First-principles data

| Compound | Space group | System | Theory | Result |
|---|---|---|---|---|
| BiSbSe<sub>3</sub> | Pnma | ε = -3% along [010], all other strain components zero | PET-OMat-S+D3(BJ) (machine-learned potential) | energy difference ΔE with respect to the unstrained lattice 5.526 meV/atom; σ (uniaxial, tension positive) -2.264 GPa |
| HfZrGe<sub>2</sub>O<sub>8</sub> | I-4 | (001)-plane biaxial strain: +2% | SevenNet-l3i5+D3(BJ) (machine-learned potential) | energy difference ΔE with respect to the unstrained lattice 10.82 meV/atom; direction-averaged in-plane stress σ<sub>ip</sub> (positive for tension) 8.094 GPa |